FeNbPd4 (Cmmm, orthorhombic) by r2SCAN (remark: metallic, and in good metals electrons carry most of the heat) => B/G 2.64, longitudinal sound velocity 5.04 km/s, transverse sound velocity 2.53 km/s, mean sound velocity v_m 2.84 km/s, Debye temperature (Θ_D) 343 K, theoretical minimum κ_L 0.93 W/mK